## polar Pca2₁ phase of HfO2 with 6.25 cat.% Ca and 6.25 cat.% W, at zero stress, single quasirandom Hf28Ca2W2O64 supercell without domain walls, tensor axes: 1 long axis, 3 along P (P = 0 in fluorite)
HSE06 results
remark: not checked against measurements
piezoelectric constant e33: -1.42 C/m²
piezoelectric constant e31: -2.47 C/m²
piezoelectric constant e32: -1.57 C/m²
piezoelectric constant e15: -0.37 C/m²
piezoelectric constant e24: 0.54 C/m²

## vacancy-compensated 12.5 cation% La-doped HfO2 in the polar Pca21 structure (3.12% of O sites vacant, layer-by-layer dopant filling of adjoining cation planes stacked along a), fully relaxed (zero stress), Hf28La4O62 supercell, single ferroelectric domain, Voigt axes 1 ∥ long lattice vector and 3 ∥ P counted from fluorite
r2SCAN results
remark: not checked against measurements
piezoelectric constant e33: -0.67 C/m²
piezoelectric constant e31: -0.90 C/m²
piezoelectric constant e32: -0.80 C/m²
piezoelectric constant e15: -0.03 C/m²
piezoelectric constant e24: 0.77 C/m²

## polar orthorhombic HfO2 (space group 29) with cation-site Ho at 6.25% and compensating O vacancies on 1.56% of the O sublattice, at zero stress, single quasirandom Hf30Ho2O63 supercell without domain walls, tensor axes: 1 long axis, 3 along P (P = 0 in fluorite)
LDA results
remark: not checked against measurements
piezoelectric constant e33: -1.40 C/m²
piezoelectric constant e31: -1.03 C/m²
piezoelectric constant e32: -1.31 C/m²
piezoelectric constant e15: -0.11 C/m²
piezoelectric constant e24: 0.69 C/m²

## Sn-doped polar orthorhombic Hf0.5Zr0.5O2 (Pca2₁) with Sn on 6.25% of cation sites, film orientation (111), biaxial strain -2%, alloy model: one Hf15Zr15Sn2O64 SQS, domain state: single, tensor axes: 1 = long axis, 3 = P direction from the fluorite reference
r2SCAN+rVV10 results
remark: not checked against measurements
piezoelectric constant e33: -2.03 C/m²
piezoelectric constant e31: -1.44 C/m²
piezoelectric constant e32: -1.76 C/m²
piezoelectric constant e15: -0.18 C/m²
piezoelectric constant e24: 0.66 C/m²

## wurtzite GaN with Be on 4.17% of the cation sites and Ge on 4.17% of the cation sites, stress-free, one quasi-random Ga44Be2Ge2N48 cell, single domain
HSE06 results
remark: not checked against measurements
piezoelectric constant e33: 0.73 C/m²
piezoelectric constant e31: -0.39 C/m²
piezoelectric constant e15: -0.27 C/m²
piezoelectric constant e31,f of a clamped film: -0.57 C/m²

## polar orthorhombic (Pca21) Hf0.5Zr0.5O2 with La on 12.5% of the cation sites and F on 6.25% of the anion sites, stress-free, one quasi-random Hf14Zr14La4O60F4 cell, single domain, axis 1 the long one and 3 along the polarization as counted from fluorite
r2SCAN+rVV10 results
remark: not checked against measurements
piezoelectric constant e33: -1.38 C/m²
piezoelectric constant e31: -1.58 C/m²
piezoelectric constant e32: -1.17 C/m²
piezoelectric constant e15: -0.19 C/m²
piezoelectric constant e24: 0.63 C/m²